With LDA (VWN), we obtain for BaPd2Sb2 in P4/mmm a density of electronic states g(E) within roughly 0.2 eV on either side of the Fermi level of 0.402 states/eV per atom.

Calculations on B2 PtMn in Pm-3m with r²SCAN (remark: not the ground state) yield a magnetization M of 2.33 μ_B/atom.

Calculations on NbW3S6Se2 in P3m1 with PBE+D3(BJ) yield a ΔH_f of -0.89 eV/atom.

With GGA-PBEsol, we obtain for Ge3Si3N8 in Cc (+4.5% shear strain between [010] and [001]) an average nearest-neighbor distance ⟨d_NN⟩ of 1.769 Å, a min. Si–1NN distance of 1.736 Å and a longest Si–neighbour distance in the first coordination sphere of 1.793 Å.